Computed values

1. thermal ALD of rhodium on Rh(111) with [RhCl(CO)2]2 as the precursor and CH3OH as the co-reactant, doses: 10 Pa for 2 s then 100 Pa for 10 s, with 5 s purges: a mean-field microkinetic model on optB88-vdW//rev-vdW-DF2 (worse than guessing on published processes) (remark: this model missed its lab check; the model has no sink for the precursor's carbon, so any that stays limits growth; no growth of Rh; that may be false, as this functional puts deposition too far uphill) net areal density of Rh atoms added per cycle at 200 °C 0.0098 atoms/nm²